r²SCAN molecular dynamics run on uncovered W(110) substrate, one impact of a neutral 25 eV Cl atom, incident along the normal, aimed at a point 0.1 Å from the highest W atom, on a line that passes 0.10 Å from W at the top and 1.48 Å from W 2.1 Å below the top, slab at 0 K (remark: one trajectory, not a mean) finished: greatest depth of the Cl (below the host's highest atom, negative above it) = -1.39 Å, closest approach of the projectile to any W atom = 1.42 Å, greatest recoil energy of any of the slab's W atoms = 12.00 eV
r²SCAN molecular dynamics run on bare monoclinic HfO2(-111), one impact of a neutral 25 eV Cl atom, incident along the normal, on a line that passes 0.80 Å from O 1.2 Å below the top and 1.59 Å from Hf 1.2 Å below the top, slab at 0 K (remark: one trajectory, not a mean) finished: greatest depth of the Cl (below the host's highest atom, negative above it) = 0.94 Å, closest approach of the projectile to any Hf atom = 1.80 Å, closest approach of the projectile to any O atom = 1.48 Å, greatest recoil energy of any of the slab's O atoms = 8.44 eV, greatest recoil energy of any of the slab's Hf atoms = 3.09 eV